DFT results

We ran HSE06 hybrid DFT on a Zn-on-S antisite defect in Sr$_2$ZnS$_3$ (Pnma) (site 4c at 0.01 0.25 0.4) and found that its charge-state transition level (−2/−1) referenced to the VBM is 2.93 eV and its charge-state transition level (−2/−1) under the CBM is 0.45 eV.

When a (110)-oriented surface of TiGeO$_4$ (Cmmm) (O-terminated, with Ge beneath, from the bulk band edges) is calculated with r2SCAN meta-GGA, the EA is 6.83 eV.

We ran r²SCAN with HSE06 band edges on a Ca monovacancy in SrCaSi (Pnma) (remark: further charges may be stable) and found that its zero-phonon line energy E$_{ZPL}$ for capture of an electron by the defect with charge +3 is 0.57 eV, its Franck-Condon shift d$_{FC}$ for capture of an electron by a center of charge +3 is 0.16 eV, its emission maximum assuming radiative electron capture by a center of charge +3 is 0.40 eV and its PL band width W(300 K) for electron capture by the +3 state is 0.22 eV.

We ran r2SCAN meta-GGA on a Ga-on-Zn antisite defect complexed with a Ga-on-Zn antisite defect in InGaZnO$_4$ (P2/m) (an ordered alloy) and found that its complex binding energy for (Ga$_{Zn}$-Ga$_{Zn}$)[+2] formed from Ga$_{Zn}$[+1] + Ga$_{Zn}$[+1] (isolated defects minus complex) is -0.40 eV.

We ran HSE06 hybrid DFT on a substitutional Pr impurity at the Sr site in double perovskite Sr$_2$MgMoO$_6$ (I4/m) (remark: further charges may be stable; 4f levels left out) and found that its charge-state transition level (0/+1) referenced to the VBM is 3.18 eV and its charge-state transition level (0/+1) under the CBM is 0.36 eV.

We ran HSE06 hybrid DFT on a (001)-oriented surface of TlAgSe (Pnma) (Tl-terminated, with Se beneath, from the bulk band edges) and found that its EA is 3.27 eV.

We ran r2SCAN meta-GGA on a (101)-oriented surface of BaAl$_2$Si$_2$ (Pnma) (Si-terminated, with Al and Si beneath) and found that its work function Φ is 4.12 eV.

We ran PBE0 on a substitutional Mg impurity at the Hf site complexed with H at an interstitial site in monoclinic HfO$_2$ and found that its complex binding energy for (Mg$_{Hf}$-H$_{i}$)[−1] formed from Mg$_{Hf}$[−2] + H$_{i}$[+1] (isolated defects minus complex) is 1.08 eV and its complex binding energy for (Mg$_{Hf}$-H$_{i}$)[−3] formed from Mg$_{Hf}$[−2] + H$_{i}$[−1] (isolated defects minus complex) is -0.26 eV.

When a (110)-oriented surface of Ga$_4$SbAs$_3$ (P$\bar{4}$3m) (Ga$_2$As$_2$-terminated, with Ga$_2$SbAs beneath, from the bulk band edges) is calculated with r²SCAN+rVV10, the EA is 4.46 eV.

When the Se self-interstitial in Ga$_2$GeSe (I$\bar{4}$2d) is calculated with HSE06 hybrid DFT, the charge-state transition level (0/+2) referenced to the VBM is 0.33 eV and the charge-state transition level (0/+2) under the CBM is 0.87 eV.

We ran r²SCAN+rVV10 on TaSe$_2$ (P6$_3$/mmc) (layer: kind 2 of 2) and found that its layer exfoliation energy is 24.4 meV Å⁻², its E$_{exf}$ is 85 meV per atom and its depth of the monolayer valence band maximum below the vacuum level is 5.69 eV.

We ran r²SCAN+rVV10 on Yb$_2$Cu$_3$(TeO$_3$)$_4$Cl$_4$ (P$\bar{1}$) and found that its layer exfoliation energy is 28.4 meV Å⁻², its E$_{exf}$ is 49 meV per atom, its depth of the monolayer valence band maximum below the vacuum level is 6.78 eV and its electron affinity of the monolayer is 6.46 eV.